Computed values

SrPbCl4 [I41/amd]
functional: r2SCAN shifted to the HSE06 gap with spin–orbit coupling
RI (long-wavelength limit): 1.93
ε∞: 3.74
refractive index n (λ = 589 nm): 1.99
long-wavelength refractive-index anisotropy: 0.003
Δn at 589 nm: 0.005
Abbe's number: 22